First-principles data

1. ordered WSe1.5S0.5 [Cm, No. 8], two-dimensional structure, number of layers: 2: HSE06@PBE (remark: doubtful) electron affinity (EA) 3.3 eV